{"formula": "hexagonal Mo2N3V", "sg": "P-62m, #189", "xc": "r²SCAN", "enthalpy of formation [eV/atom]": -0.74}
{"formula": "cubic thallium tetrafluoroborate", "sg": "F-43m, #216", "xc": "HSE", "enthalpy of formation [eV/atom]": -2.72}
{"formula": "cubic CaF6Sn", "sg": "Fm-3m, #225", "xc": "r²SCAN", "enthalpy of formation [eV/atom]": -3.32}
{"formula": "orthorhombic CCo2Nd2Si", "sg": "Immm, #71", "xc": "GGA-PBE", "enthalpy of formation [eV/atom]": -0.46}
{"formula": "scheelite-type lithium gadolinium fluoride", "xc": "r2SCAN+rVV10", "enthalpy of formation [eV/atom]": -4.03}
{"formula": "hexagonal Cs3SSe2", "sg": "P-62m, #189", "xc": "r2SCAN+rVV10", "enthalpy of formation [eV/atom]": -1.15}
{"formula": "orthorhombic Cd3I3Sb", "sg": "Amm2, #38", "xc": "r2SCAN+rVV10", "enthalpy of formation [eV/atom]": -0.45}
{"formula": "orthorhombic As4CuGaSi2", "sg": "Pmn2_1, #31", "case": "nonmagnetic calculation", "xc": "r²SCAN", "enthalpy of formation [eV/atom]": -0.18}
{"formula": "tetragonal MgPt2Y2", "sg": "P4/mbm, #127", "xc": "GGA-PBE", "enthalpy of formation [eV/atom]": -1.04}
{"formula": "monoclinic Ba5Pb4Ra3", "sg": "Pm, #6", "xc": "r2SCAN+rVV10", "enthalpy of formation [eV/atom]": -0.69}
{"formula": "LuAlF6", "sg": "C2221", "xc": "r²SCAN", "enthalpy of formation [eV/atom]": -4.07}
{"formula": "trigonal Ag2S3Zr", "sg": "P31m, #157", "xc": "HSEsol", "enthalpy of formation [eV/atom]": -0.93}
{"formula": "orthorhombic BaEr2SSe4Sr", "sg": "Cmcm, #63", "xc": "GGA-PBE", "enthalpy of formation [eV/atom]": -2.00}
{"formula": "trigonal F6Fe2K", "sg": "P-31c, #163", "xc": "r2SCAN+U", "enthalpy of formation [eV/atom]": -2.71}
{"formula": "LiAsO3", "sg": "R3c", "case": "no spin", "xc": "r²SCAN", "enthalpy of formation [eV/atom]": -1.57}
{"formula": "tetragonal FePt3V2", "sg": "P4/nmm, #129", "xc": "r²SCAN", "enthalpy of formation [eV/atom]": -0.58}
{"formula": "trigonal Ga5Li13", "sg": "P-3m1, #164", "xc": "GGA-PBE", "enthalpy of formation [eV/atom]": -0.25}
{"formula": "hexagonal CoLiSc2Si2", "sg": "P-62m, #189", "xc": "r²SCAN", "enthalpy of formation [eV/atom]": -0.66}
{"formula": "orthorhombic Er7Os2Po2", "sg": "Imm2, #44", "xc": "r²SCAN", "enthalpy of formation [eV/atom]": -0.66}
{"formula": "monoclinic F6LaRb3", "sg": "P2_1/c, #14", "xc": "r²SCAN", "enthalpy of formation [eV/atom]": -3.51}
{"formula": "Cs2SiTe3", "sg": "C2/m", "xc": "GGA-PBE", "enthalpy of formation [eV/atom]": -0.71}
{"formula": "antifluorite lithium selenide", "experiment": "formation enthalpy = -419.2 kJ/mol, or -1.4482 eV/atom (298.15 K)", "xc": "r²SCAN", "enthalpy of formation [eV/atom]": -1.43}
{"formula": "hexagonal AuBaMg", "sg": "P-62m, #189", "xc": "GGA-PBE", "enthalpy of formation [eV/atom]": -0.56}
{"formula": "hexagonal B6LiTi2", "sg": "P6/mmm, #191", "xc": "GGA-PBE", "enthalpy of formation [eV/atom]": -0.69}